DFT results

We ran r2SCAN+D3(BJ) on HfW2O8 in P-3m1 and found that its cell volume per atom is 16 Å³ per atom.

When cubic MgScPdCu in #216 is calculated with PBEsol, the bulk modulus B_0 is 101 GPa.

We ran PET-OMAD-S (machine-learned potential) on monoclinic ordered Ga₀.₅Al₀.₅As in #11 (remark: without LO-TO splitting) and found that its top zone-centre optical mode is 345 cm^-1.

We ran HSE06 on rhombohedral LaIn₄AgS₈ in #160 and found that its cell volume per atom is 24 Å³ per atom.